compound	symmetry	case	theory	result
CuBi2S3F	P2_1/m	uniaxial [010] strain of -1%	PET-OMat-S+D3(BJ) (machine-learned potential)	strain energy per atom 0.303 meV per atom; uniaxial stress (tension positive) -0.560 GPa
SrAlGeH	P3m1	+2% biaxial strain in the (10-10) plane	SevenNet-0 (machine-learned potential)	strain energy per atom 2.866 meV per atom; mean biaxial stress (tension positive) 1.127 GPa
bcc Fe	Im-3m	+3% biaxial strain in the (110) plane, other dimensions held	MACE-MPA-0 (machine-learned potential)	strain energy per atom 30.91 meV per atom; mean biaxial stress (tension positive) 12.96 GPa
BaLa2Ir	R-3m	(0001)-plane biaxial strain: +1%, cell clamped out of plane	PET-OMat-S (machine-learned potential)	strain energy per atom 1.583 meV per atom; mean biaxial stress (tension positive) 0.604 GPa